DFT results

formula & space group & system & method & remark & result \\
\hline
Ca$_{5}$Pt$_{2}$ & C2/c & crystal structure from r²SCAN, cell edges b, c, a in order of increasing length & r2SCAN + Boltzmann transport with a constant mean free path & this method missed its lab check & ordinary weak-field Hall coefficient at 295 K (negative if electron-like) (averaged over directions) -4.14 ×10⁻¹⁰ m³/C \\
Rh$_{3}$Te$_{2}$ & Cmcm & geometry optimized at the r²SCAN level, axis convention a < c < b & HSE06 + Boltzmann transport with a constant relaxation time & the same calculation in r2SCAN missed its lab check on Hall coefficients for a constant mean free path; the mean Hall coefficient's sign depends on the scattering that is assumed; so anisotropic that a polycrystal's value can lie far from the mean & ordinary weak-field Hall coefficient at 295 K (negative if electron-like) (field along a) -4.45 ×10⁻¹⁰ m³/C; ordinary weak-field Hall coefficient at 295 K (negative if electron-like) (field along b) 2.54 ×10⁻¹⁰ m³/C; ordinary weak-field Hall coefficient at 295 K (negative if electron-like) (field along c) 1.24 ×10⁻¹⁰ m³/C; ordinary weak-field Hall coefficient at 295 K (negative if electron-like) (averaged over directions) -0.222 ×10⁻¹⁰ m³/C \\
A15 Mo$_{3}$Ir & - & r2SCAN lattice parameters and atomic positions & LAK + Boltzmann transport with a constant relaxation time & the same calculation in r2SCAN missed its lab check on Hall coefficients for a constant mean free path; the lattice has imaginary phonons at 295 K in one or more functionals; the mean Hall coefficient's sign depends on the scattering that is assumed & ordinary weak-field Hall coefficient at 295 K (negative if electron-like) -2.13 ×10⁻¹⁰ m³/C \\
La$_{5}$Pb$_{3}$As & P6$_{3}$/mcm & r2SCAN lattice parameters and atomic positions & PBEsol + Boltzmann transport with a constant relaxation time & the same calculation in r2SCAN missed its lab check on Hall coefficients for a constant mean free path; its Fermi surface is small, so slight doping could change this greatly; the mean Hall coefficient's sign depends on the scattering that is assumed & ordinary weak-field Hall coefficient at 295 K (negative if electron-like) (field along a) 46.2 ×10⁻¹⁰ m³/C; ordinary weak-field Hall coefficient at 295 K (negative if electron-like) (field along c) -284 ×10⁻¹⁰ m³/C; ordinary weak-field Hall coefficient at 295 K (negative if electron-like) (averaged over directions) -63.8 ×10⁻¹⁰ m³/C \\
YGa$_{2}$ & P6/mmm & r2SCAN lattice parameters and atomic positions & r2SCAN with spin–orbit coupling + Boltzmann transport with a constant relaxation time & the same calculation in r2SCAN missed its lab check on Hall coefficients for a constant mean free path; the lattice has imaginary phonons at 295 K in one or more functionals & ordinary weak-field Hall coefficient at 295 K (negative if electron-like) (field along a) 1.85 ×10⁻¹⁰ m³/C; ordinary weak-field Hall coefficient at 295 K (negative if electron-like) (field along c) 3.36 ×10⁻¹⁰ m³/C; ordinary weak-field Hall coefficient at 295 K (negative if electron-like) (averaged over directions) 2.35 ×10⁻¹⁰ m³/C \\
SrAu$_{5}$ & P6/mmm & r2SCAN lattice parameters and atomic positions & PBEsol + Boltzmann transport with a constant mean free path & the same calculation in r2SCAN missed its lab check & ordinary weak-field Hall coefficient at 295 K (negative if electron-like) (field along a) -2.56 ×10⁻¹⁰ m³/C; ordinary weak-field Hall coefficient at 295 K (negative if electron-like) (field along c) -4.98 ×10⁻¹⁰ m³/C; ordinary weak-field Hall coefficient at 295 K (negative if electron-like) (averaged over directions) -3.37 ×10⁻¹⁰ m³/C \\
L21 Ni$_{2}$CuSb & - & r2SCAN lattice parameters and atomic positions & r2SCAN with spin–orbit coupling + Boltzmann transport with a constant relaxation time & the same calculation in r2SCAN missed its lab check on Hall coefficients for a constant mean free path; the lattice has imaginary phonons at 295 K in one or more functionals & ordinary weak-field Hall coefficient at 295 K (negative if electron-like) 0.388 ×10⁻¹⁰ m³/C \\
Ca$_{2}$In & Pnma & r2SCAN cell and atomic positions, with c > a > b & HSE06 + Boltzmann transport with a constant relaxation time & the same calculation in r2SCAN missed its lab check on Hall coefficients for a constant mean free path & ordinary weak-field Hall coefficient at 295 K (negative if electron-like) (field along a) -9.55 ×10⁻¹⁰ m³/C; ordinary weak-field Hall coefficient at 295 K (negative if electron-like) (field along b) -1.77 ×10⁻¹⁰ m³/C; ordinary weak-field Hall coefficient at 295 K (negative if electron-like) (field along c) -12.2 ×10⁻¹⁰ m³/C; ordinary weak-field Hall coefficient at 295 K (negative if electron-like) (averaged over directions) -7.83 ×10⁻¹⁰ m³/C \\
HfRhSn & P$\bar{6}$2m & r2SCAN lattice parameters and atomic positions & r2SCAN + Boltzmann transport with a constant mean free path & this method missed its lab check; so anisotropic that a polycrystal's value can lie far from the mean; numerically unsure, as it hardly conducts in one direction & ordinary weak-field Hall coefficient at 295 K (negative if electron-like) (field along a) 4.89 ×10⁻¹⁰ m³/C; ordinary weak-field Hall coefficient at 295 K (negative if electron-like) (field along c) -150 ×10⁻¹⁰ m³/C; ordinary weak-field Hall coefficient at 295 K (negative if electron-like) (averaged over directions) -46.7 ×10⁻¹⁰ m³/C \\
Sr$_{3}$Tl$_{5}$ & Cmcm & r2SCAN cell and atomic positions, with c > a > b & r2SCAN with spin–orbit coupling + Boltzmann transport with a constant mean free path & the same calculation in r2SCAN missed its lab check; a component's sign depends on the scattering that is assumed & ordinary weak-field Hall coefficient at 295 K (negative if electron-like) (field along a) 5.87 ×10⁻¹⁰ m³/C; ordinary weak-field Hall coefficient at 295 K (negative if electron-like) (field along b) 1.74 ×10⁻¹⁰ m³/C; ordinary weak-field Hall coefficient at 295 K (negative if electron-like) (field along c) 2.95 ×10⁻¹⁰ m³/C; ordinary weak-field Hall coefficient at 295 K (negative if electron-like) (averaged over directions) 3.52 ×10⁻¹⁰ m³/C \\
LiPdH & P4/mmm & r2SCAN lattice parameters and atomic positions & LAK + Boltzmann transport with a constant mean free path & the same calculation in r2SCAN missed its lab check; a component's sign depends on the scattering that is assumed & ordinary weak-field Hall coefficient at 295 K (negative if electron-like) (field along a) -2.98 ×10⁻¹⁰ m³/C; ordinary weak-field Hall coefficient at 295 K (negative if electron-like) (field along c) 3.33 ×10⁻¹⁰ m³/C; ordinary weak-field Hall coefficient at 295 K (negative if electron-like) (averaged over directions) -0.874 ×10⁻¹⁰ m³/C \\
L12 NbRh$_{3}$ & - & r2SCAN lattice parameters and atomic positions & LAK + Boltzmann transport with a constant mean free path & the same calculation in r2SCAN missed its lab check & ordinary weak-field Hall coefficient at 295 K (negative if electron-like) 0.963 ×10⁻¹⁰ m³/C \\
C15 YIr$_{2}$ & - & r2SCAN lattice parameters and atomic positions & r2SCAN + Boltzmann transport with a constant relaxation time & this method missed its lab check on Hall coefficients for a constant mean free path; the mean Hall coefficient's sign depends on the scattering that is assumed & ordinary weak-field Hall coefficient at 295 K (negative if electron-like) -1.05 ×10⁻¹⁰ m³/C \\
BaPtSi & P2$_{1}$3 & r2SCAN lattice parameters and atomic positions & r2SCAN + Boltzmann transport with a constant mean free path & this method missed its lab check & ordinary weak-field Hall coefficient at 295 K (negative if electron-like) 13.5 ×10⁻¹⁰ m³/C \\
CaZn2Al2 & I4/mmm & r2SCAN structure & PBEsol + Boltzmann transport with a constant relaxation time & the same calculation in r2SCAN missed its lab check on Hall coefficients for a constant mean free path & ordinary weak-field Hall coefficient at 295 K (negative if electron-like) (field along a) 0.911 ×10⁻¹⁰ m³/C; ordinary weak-field Hall coefficient at 295 K (negative if electron-like) (field along c) 0.387 ×10⁻¹⁰ m³/C; ordinary weak-field Hall coefficient at 295 K (negative if electron-like) (averaged over directions) 0.737 ×10⁻¹⁰ m³/C \\
YNi$_{3}$Ga$_{2}$ & P6/mmm & r2SCAN lattice parameters and atomic positions & PBEsol + Boltzmann transport with a constant relaxation time & the same calculation in r2SCAN missed its lab check on Hall coefficients for a constant mean free path; the mean Hall coefficient's sign depends on the scattering that is assumed; so anisotropic that a polycrystal's value can lie far from the mean & ordinary weak-field Hall coefficient at 295 K (negative if electron-like) (field along a) -0.109 ×10⁻¹⁰ m³/C; ordinary weak-field Hall coefficient at 295 K (negative if electron-like) (field along c) 2.12 ×10⁻¹⁰ m³/C; ordinary weak-field Hall coefficient at 295 K (negative if electron-like) (averaged over directions) 0.635 ×10⁻¹⁰ m³/C \\
Na3Cu4S4 & Pbam & r2SCAN structure, axes c < a < b & LAK + Boltzmann transport with a constant mean free path & the same calculation in r2SCAN missed its lab check; the mean Hall coefficient's sign depends on the scattering that is assumed; so anisotropic that a polycrystal's value can lie far from the mean; numerically unsure, as it hardly conducts in one direction & ordinary weak-field Hall coefficient at 295 K (negative if electron-like) (field along a) 47.1 ×10⁻¹⁰ m³/C; ordinary weak-field Hall coefficient at 295 K (negative if electron-like) (field along b) 33.6 ×10⁻¹⁰ m³/C; ordinary weak-field Hall coefficient at 295 K (negative if electron-like) (field along c) -95.1 ×10⁻¹⁰ m³/C; ordinary weak-field Hall coefficient at 295 K (negative if electron-like) (averaged over directions) -4.79 ×10⁻¹⁰ m³/C \\
calcium diantimonide & P2$_{1}$/m & r2SCAN cell and atomic positions, with c > a > b & r2SCAN + Boltzmann transport with a constant relaxation time & this method missed its lab check on Hall coefficients for a constant mean free path; without dispersion, so weakly bound layers or chains may lie too far apart; a component's sign depends on the scattering that is assumed; so anisotropic that a polycrystal's value can lie far from the mean & ordinary weak-field Hall coefficient at 295 K (negative if electron-like) (averaged over directions) 25.1 ×10⁻¹⁰ m³/C \\
Pd$_{3}$As & I$\bar{4}$ & r2SCAN lattice parameters and atomic positions & r2SCAN with spin–orbit coupling + Boltzmann transport with a constant relaxation time & the same calculation in r2SCAN missed its lab check on Hall coefficients for a constant mean free path; the mean Hall coefficient's sign depends on the scattering that is assumed; so anisotropic that a polycrystal's value can lie far from the mean & ordinary weak-field Hall coefficient at 295 K (negative if electron-like) (field along a) 1.21 ×10⁻¹⁰ m³/C; ordinary weak-field Hall coefficient at 295 K (negative if electron-like) (field along c) 5.63 ×10⁻¹⁰ m³/C; ordinary weak-field Hall coefficient at 295 K (negative if electron-like) (averaged over directions) 2.69 ×10⁻¹⁰ m³/C \\
tantalum triselenide & P2$_{1}$/m & r2SCAN cell and atomic positions, with c > a > b & PBEsol + Boltzmann transport with a constant mean free path & the same calculation in r2SCAN missed its lab check; without dispersion, so weakly bound layers or chains may lie too far apart; the mean Hall coefficient's sign depends on the scattering that is assumed; so anisotropic that a polycrystal's value can lie far from the mean & ordinary weak-field Hall coefficient at 295 K (negative if electron-like) (averaged over directions) 43.8 ×10⁻¹⁰ m³/C \\
CoIn$_{3}$ & P4$_{2}$/mnm & r2SCAN lattice parameters and atomic positions & PBEsol + Boltzmann transport with a constant mean free path & the same calculation in r2SCAN missed its lab check; the mean Hall coefficient's sign depends on the scattering that is assumed & ordinary weak-field Hall coefficient at 295 K (negative if electron-like) (field along a) 7.03 ×10⁻¹⁰ m³/C; ordinary weak-field Hall coefficient at 295 K (negative if electron-like) (field along c) -14.7 ×10⁻¹⁰ m³/C; ordinary weak-field Hall coefficient at 295 K (negative if electron-like) (averaged over directions) -0.215 ×10⁻¹⁰ m³/C \\
Pd2Sb & Cmc21 & r2SCAN structure, axes a < c < b & PBEsol + Boltzmann transport with a constant relaxation time & the same calculation in r2SCAN missed its lab check on Hall coefficients for a constant mean free path; a component's sign depends on the scattering that is assumed & ordinary weak-field Hall coefficient at 295 K (negative if electron-like) (field along a) -12.3 ×10⁻¹⁰ m³/C; ordinary weak-field Hall coefficient at 295 K (negative if electron-like) (field along b) 1.65 ×10⁻¹⁰ m³/C; ordinary weak-field Hall coefficient at 295 K (negative if electron-like) (field along c) -2.67 ×10⁻¹⁰ m³/C; ordinary weak-field Hall coefficient at 295 K (negative if electron-like) (averaged over directions) -4.44 ×10⁻¹⁰ m³/C \\
Zr$_{2}$NiP$_{2}$ & P6$_{3}$/mmc & r2SCAN lattice parameters and atomic positions & PBEsol + Boltzmann transport with a constant mean free path & the same calculation in r2SCAN missed its lab check & ordinary weak-field Hall coefficient at 295 K (negative if electron-like) (field along a) -12.5 ×10⁻¹⁰ m³/C; ordinary weak-field Hall coefficient at 295 K (negative if electron-like) (field along c) -23.7 ×10⁻¹⁰ m³/C; ordinary weak-field Hall coefficient at 295 K (negative if electron-like) (averaged over directions) -16.3 ×10⁻¹⁰ m³/C \\
Zr$_{5}$ZnSn$_{3}$ & P6$_{3}$/mcm & r2SCAN lattice parameters and atomic positions & r2SCAN + Boltzmann transport with a constant mean free path & this method missed its lab check; so anisotropic that a polycrystal's value can lie far from the mean & ordinary weak-field Hall coefficient at 295 K (negative if electron-like) (field along a) -2.36 ×10⁻¹⁰ m³/C; ordinary weak-field Hall coefficient at 295 K (negative if electron-like) (field along c) 13.9 ×10⁻¹⁰ m³/C; ordinary weak-field Hall coefficient at 295 K (negative if electron-like) (averaged over directions) 3.06 ×10⁻¹⁰ m³/C \\
TaRh$_{2}$ & Pnma & r2SCAN cell and atomic positions, with c > a > b & r2SCAN with spin–orbit coupling + Boltzmann transport with a constant relaxation time & the same calculation in r2SCAN missed its lab check on Hall coefficients for a constant mean free path & ordinary weak-field Hall coefficient at 295 K (negative if electron-like) (field along a) 9.05 ×10⁻¹⁰ m³/C; ordinary weak-field Hall coefficient at 295 K (negative if electron-like) (field along b) 15.0 ×10⁻¹⁰ m³/C; ordinary weak-field Hall coefficient at 295 K (negative if electron-like) (field along c) 17.6 ×10⁻¹⁰ m³/C; ordinary weak-field Hall coefficient at 295 K (negative if electron-like) (averaged over directions) 13.9 ×10⁻¹⁰ m³/C \\
body-centered cubic barium & - & r2SCAN lattice parameters and atomic positions & r2SCAN + Boltzmann transport with a constant mean free path & this method missed its lab check; the structure isn't fully relaxed & ordinary weak-field Hall coefficient at 295 K (negative if electron-like) 6.37 ×10⁻¹⁰ m³/C \\
Ca5Pb3 & P63/mcm & r2SCAN structure & PBEsol + Boltzmann transport with a constant mean free path & the same calculation in r2SCAN missed its lab check; so anisotropic that a polycrystal's value can lie far from the mean & ordinary weak-field Hall coefficient at 295 K (negative if electron-like) (field along a) 1.97 ×10⁻¹⁰ m³/C; ordinary weak-field Hall coefficient at 295 K (negative if electron-like) (field along c) -31.7 ×10⁻¹⁰ m³/C; ordinary weak-field Hall coefficient at 295 K (negative if electron-like) (averaged over directions) -9.24 ×10⁻¹⁰ m³/C \\
Ca5Hg3 & I4/mcm & r2SCAN structure & r2SCAN with spin–orbit coupling + Boltzmann transport with a constant mean free path & the same calculation in r2SCAN missed its lab check & ordinary weak-field Hall coefficient at 295 K (negative if electron-like) (field along a) -4.65 ×10⁻¹⁰ m³/C; ordinary weak-field Hall coefficient at 295 K (negative if electron-like) (field along c) -2.34 ×10⁻¹⁰ m³/C; ordinary weak-field Hall coefficient at 295 K (negative if electron-like) (averaged over directions) -3.88 ×10⁻¹⁰ m³/C \\
V-phase Sc$_{2}$AlSi$_{2}$ & - & r2SCAN lattice parameters and atomic positions & PBEsol + Boltzmann transport with a constant relaxation time & the same calculation in r2SCAN missed its lab check on Hall coefficients for a constant mean free path & ordinary weak-field Hall coefficient at 295 K (negative if electron-like) (field along a) 4.92 ×10⁻¹⁰ m³/C; ordinary weak-field Hall coefficient at 295 K (negative if electron-like) (field along c) -3.27 ×10⁻¹⁰ m³/C; ordinary weak-field Hall coefficient at 295 K (negative if electron-like) (averaged over directions) 2.19 ×10⁻¹⁰ m³/C \\
Ta5Ge3 & I4/mcm & r2SCAN structure & HSE06 + Boltzmann transport with a constant mean free path & the same calculation in r2SCAN missed its lab check; the mean Hall coefficient's sign depends on the scattering that is assumed & ordinary weak-field Hall coefficient at 295 K (negative if electron-like) (field along a) 3.77 ×10⁻¹⁰ m³/C; ordinary weak-field Hall coefficient at 295 K (negative if electron-like) (field along c) 36.5 ×10⁻¹⁰ m³/C; ordinary weak-field Hall coefficient at 295 K (negative if electron-like) (averaged over directions) 14.7 ×10⁻¹⁰ m³/C \\
YNiSi3 & Cmmm & r2SCAN structure, axes a < c < b & LAK + Boltzmann transport with a constant relaxation time & the same calculation in r2SCAN missed its lab check on Hall coefficients for a constant mean free path; a component's sign depends on the scattering that is assumed; so anisotropic that a polycrystal's value can lie far from the mean & ordinary weak-field Hall coefficient at 295 K (negative if electron-like) (field along a) 1.05 ×10⁻¹⁰ m³/C; ordinary weak-field Hall coefficient at 295 K (negative if electron-like) (field along b) 2.95 ×10⁻¹⁰ m³/C; ordinary weak-field Hall coefficient at 295 K (negative if electron-like) (field along c) 0.425 ×10⁻¹⁰ m³/C; ordinary weak-field Hall coefficient at 295 K (negative if electron-like) (averaged over directions) 1.48 ×10⁻¹⁰ m³/C \\
dhcp lanthanum & - & r2SCAN lattice parameters and atomic positions & r2SCAN with spin–orbit coupling + Boltzmann transport with a constant relaxation time & the same calculation in r2SCAN missed its lab check on Hall coefficients for a constant mean free path; the structure isn't fully relaxed; the lattice has imaginary phonons at 295 K in one or more functionals & ordinary weak-field Hall coefficient at 295 K (negative if electron-like) (field along a) -0.368 ×10⁻¹⁰ m³/C; ordinary weak-field Hall coefficient at 295 K (negative if electron-like) (field along c) -2.06 ×10⁻¹⁰ m³/C; ordinary weak-field Hall coefficient at 295 K (negative if electron-like) (averaged over directions) -0.933 ×10⁻¹⁰ m³/C \\